Calculated properties

crystal, space group, functional, result
tetragonal Ga2CaSr2, "P4/mbm, tetragonal", DFT-r2SCAN, calculated band gap 0.00 eV
CoAuSnSe3, Cmcm, DFT-r2SCAN, formation energy -0.24 eV/atom
tetragonal AgZrHf, "I4mm, tetragonal", DFT-r2SCAN, shear modulus 50.1 GPa; Young's modulus 131 GPa; Poisson ratio 0.31; density 10 g/cm³; hydrostatic bulk modulus 114 GPa; universal anisotropy index 0.77
rhombohedral Zr4YS8, "R-3m, rhombohedral", DFT-r2SCAN, mean Bader basin volume (Y) 14.6 Å³; mean Bader basin volume (Zr) 12.9 Å³; mean Bader basin volume (S) 28.5 Å³